A neutral interstitial hydrogen atom (H(i)) in HfTi2N3 in P-1 (24-atom cell) was studied in HSE12, where its electronic density of states near the Fermi level (within about 0.4 eV) equals 0.285 states/eV per atom.

Within SCAN+rVV10, Ca2CoCuO4 in Cmmm is found to have an electronic density of states near the Fermi level (within about 0.4 eV) of 0.362 states/eV per atom, a spin polarization around the Fermi energy of -21.92 % and a highest spin moment of any atom of 2.546 μ_B.

Within r2SCAN, hafnium-site zirconium (Zr(Hf)) (site 1 of 2) in CaHf4S8 in R-3m (1 in 8) is found to have an electronic density of states near the Fermi level (within about 0.4 eV) of 0.318 states/eV per atom.

MgZn4 in C2/m was studied in r2SCAN+D3(BJ)-ATM, where its electronic density of states near the Fermi level (within about 0.4 eV) equals 0.288 states/eV per atom.